First-principles data

We ran PBEsol, harmonic on Cs₂SeI₆ (space group Fm3̄m, #225) (element: Cs) and found that its PBEsol frequency of the lowest zone-center optical mode (imaginary shown as negative) is 23 cm⁻¹, its GGA-PBEsol frequency of the top Gamma-point phonon excluding the LO shift is 183 cm⁻¹, its PBEsol frequency of the softest cell-doubling mode (negative values denote imaginary modes) is 19 cm⁻¹, its most negative phonon frequency (PBEsol, 0 if no imaginary modes) is 0 cm⁻¹, its ω_max (PBEsol phonons) is 200 cm⁻¹ and its centroid of the PBEsol phonon density of states is 68 cm⁻¹.
When BaRbAs (space group P6₃/mmc, #194) (element: Ba) is calculated with PBEsol, harmonic, the PBEsol frequency of the lowest zone-center optical mode (imaginary shown as negative) is 47 cm⁻¹, the GGA-PBEsol frequency of the top Gamma-point phonon excluding the LO shift is 120 cm⁻¹, the PBEsol frequency of the softest cell-doubling mode (negative values denote imaginary modes) is 12 cm⁻¹, the most negative phonon frequency (PBEsol, 0 if no imaginary modes) is 0 cm⁻¹, the ω_max (PBEsol phonons) is 157 cm⁻¹ and the centroid of the PBEsol phonon density of states is 82 cm⁻¹.
We ran PBEsol, harmonic on Ba₄AsNTe (space group I4mm, #107) (element: Ba) and found that its PBEsol frequency of the lowest zone-center optical mode (imaginary shown as negative) is -23 cm⁻¹, its GGA-PBEsol frequency of the top Gamma-point phonon excluding the LO shift is 372 cm⁻¹, its PBEsol frequency of the softest cell-doubling mode (negative values denote imaginary modes) is -22 cm⁻¹, its most negative phonon frequency (PBEsol, 0 if no imaginary modes) is -23 cm⁻¹ and its ω_max (PBEsol phonons) is 397 cm⁻¹.
When TlRbI₂ (space group P4/mmm, #123) (element: Tl) is calculated with PBEsol, harmonic, the PBEsol frequency of the lowest zone-center optical mode (imaginary shown as negative) is -14 cm⁻¹, the GGA-PBEsol frequency of the top Gamma-point phonon excluding the LO shift is 88 cm⁻¹, the PBEsol frequency of the softest cell-doubling mode (negative values denote imaginary modes) is -12 cm⁻¹, the most negative phonon frequency (PBEsol, 0 if no imaginary modes) is -14 cm⁻¹ and the ω_max (PBEsol phonons) is 100 cm⁻¹.